1. gaseous SnCl3(dmae), name: trichloro(2-dimethylaminoethoxo)tin: ωB97X-D3(BJ) smallest angle subtended at tin by its chlorine and nitrogen neighbours 86 degrees, ∠(Cl–Sn–N)_max 168 degrees, smallest angle subtended at tin by its chlorine and oxygen neighbours 93 degrees, ∠(Cl–Sn–O)_max 131 degrees, ∠N–Sn–O 77 degrees